First-principles data

r2SCAN+rVV10 predicts that an O atom (in CHO2; bonded to C, and to In of the surface; one of 2 alike) of reacted HCOOH (split into CHO2 (on In) and H (on O)) on clean bixbyite In2O3(111) surface (surface coverage 0.56 nm⁻²) (remark: other products may be lower) has a bond length O-C of 1.26 Å, a bond length O-In (to the surface) of 2.24 Å and a height above the adsorbate-free surface's top heavy atom of 0.9 Å.